Simulation summary

According to HSE06 hybrid DFT, PbBi4Te7 (space group P-3m1) has a computed smallest direct gap of 0.87 eV. In experiments on it, the band gap is 0.2 eV.
According to r2SCAN+U, NiRhF7 (space group C2/m) has a computed smallest direct gap of 0.40 eV.
At the r2SCAN meta-GGA level, Ca2GeSiN4 (space group Pbca) shows a computed smallest direct gap of 3.80 eV.
According to HSE06 hybrid DFT, AgZnNbSe4 (space group P-42m) has a computed smallest direct gap of 1.23 eV.
According to r2SCAN+rVV10, rhodium(III) oxide hydroxide (space group P212121) (spin-unpolarized) has a computed smallest direct gap of 1.41 eV.
At the HSE06 hybrid DFT level, BeSiSe3 (space group P42/mnm) shows a computed smallest direct gap of 2.87 eV.
According to HSE06 hybrid DFT, Zn3MoN4 (space group I-42m) has a computed smallest direct gap of 2.95 eV.
According to HSE06 hybrid DFT, ScPaF8 (space group P4/mcc) has a computed smallest direct gap of 6.11 eV.